Calculated properties

B2GP-PLYP-D3(BJ)//ωB97X-D3(BJ) gives the gas-phase DEA channel CF2ICF2I + e⁻ → CF2ICF2⁻ (as loosely bound fragments) + I (parent molecule: tetrafluoro-1,2-diiodoethane) (remark: not checked against measurements) a thermodynamic energy threshold E_thr at 0 K of -0.96 eV.